First-principles data

When an O atom (bonded to 3 Ga at 1.87 to 1.98 Å) in InGaZnO4 with an amorphous structure (non-defective cell, melt-quench realization 8) is calculated with DFT-r2SCAN (remark: such values missed their lab check; a learned potential made the glass), the electric quadrupole coupling constant C_Q of the O-17 nucleus is 3.20 MHz and the quadrupole asymmetry parameter η is 0.43.
We ran ωB97M-V//ωB97X-D3(BJ) on dissociative electron attachment to gas-phase GeS2 yielding S⁻ and GeS (remark: not checked against measurements) and found that its 0 K thermochemical limit for the reaction is 0.51 eV.
When a short-circuited MIM structure (insulator: wurtzite AlN(0001), electrodes: NbN(110)) (8 cation layers, mismatch taken up by straining the rock-salt NbN, abrupt interfaces, no domain walls) is calculated with RPBE on r2SCAN+rVV10 geometries (remark: the same calculation in r2SCAN+rVV10 missed its lab check; includes any change in the interface's bonding), the n-type Schottky barrier for P away from the electrode relative to P toward it is 0.66 eV.
When tetrakis(tert-butoxo)hafnium adsorbed on a full inhibitor layer of bis(dimethylamino)dimethylsilane (bound by SiMe2(NMe2)2 → SiC4H12N* + C2H6N*; 1.3 per nm²), less one molecule per cell, on clean W(110) surface (supercell area 1.48 nm², p_gas = 10 Pa) is calculated with transition-state theory on rev-vdW-DF2//r2SCAN+rVV10 (remark: not checked against measurements; crowded by its periodic images; with estimated vibrations), the common logarithm of the fraction of sites occupied by the intact molecule at equilibrium at 250 °C, disregarding reactions is -12.8.